First-principles data

## Lu2Mn3NiGa4 (C222, No. 21)
v2-sregTM results
remark: not the ground state
calculated band gap: 0.00 eV